DFT results

## Sc$_5$AsSe$_5$ (C2/m, #12)
r2SCAN+rVV10 results
K$_0$: 77 GPa

## CaHf(PO4)2 (C2/m)
r²SCAN results
K$_0$: 73 GPa

## Sc$_3$Sb$_2$Te (P$\bar{3}$m1, #164)
r²SCAN results
K$_0$: 68 GPa

## CuCdIn (Fmmm, #69)
r²SCAN results
K$_0$: 75 GPa

## Ag$_2$CuSbS$_4$ (I$\bar{4}$2m, #121)
r²SCAN results
K$_0$: 61 GPa

## ZrCrGe2 (Pbam)
r²SCAN results
K$_0$: 111 GPa

## TlGe$_3$SbTe$_5$ (Cm, #8)
r2SCAN+rVV10 results
K$_0$: 29 GPa

## SrNdCuS$_3$ (Pnma, #62)
r2SCAN+rVV10 results
K$_0$: 58 GPa

## LiPtSb$_2$ (P$\bar{3}$m1, #164)
r2SCAN+rVV10 results
K$_0$: 55 GPa

## Cd$_3$ZnSe$_4$ (P$\bar{4}$3m, #215)
r2SCAN+rVV10 results
K$_0$: 57 GPa

## NaPaO$_3$ (Pm$\bar{3}$m, #221)
r²SCAN results
K$_0$: 144 GPa

## Mn3Ni7Ge2 (I4/mmm)
r²SCAN results
K$_0$: 174 GPa

## NiCd$_2$In (P6$_3$/mmc, #194)
r2SCAN+rVV10 results
K$_0$: 93 GPa

## Y2Ir2Ga (C2/c)
r²SCAN results
K$_0$: 121 GPa

## HfSbH (P$\bar{6}$m2, #187)
r²SCAN results
K$_0$: 118 GPa

## LiTbS2 (R-3m)
r2SCAN+rVV10 results
K$_0$: 54 GPa

## Ag$_4$Zn$_3$ (I4/mmm, #139)
r2SCAN+rVV10 results
K$_0$: 112 GPa

## YNi$_2$In (Pmma, #51)
r²SCAN results
K$_0$: 99 GPa

## chalcopyrite-ordered Ga$_2$SbAs
r2SCAN+rVV10 results
K$_0$: 64 GPa

## MgCoSi$_2$ (Cmcm, #63)
r²SCAN results
K$_0$: 120 GPa

## CeAgZnAs$_2$ (P3m1, #156)
r2SCAN+rVV10 results
K$_0$: 77 GPa

## RbNbO$_3$ (C2/m, #12)
r²SCAN results
K$_0$: 73 GPa

## Sm$_2$SnI$_2$ (R$\bar{3}$m, #166)
r2SCAN+rVV10 results
K$_0$: 24 GPa

## EuNiN (Pnma, #62)
r²SCAN results
K$_0$: 93 GPa